Computed values

Sn2HfF8 (space group C2/m), (001) plane strained biaxially by +1.5%, remaining dimensions unchanged
functional: HSE06 hybrid DFT
calculated lowest direct band-gap energy E_dir: 5.268 eV

Mg2Hg3S4Se (space group I-4m2)
functional: TASK
calculated lowest direct band-gap energy E_dir: 1.470 eV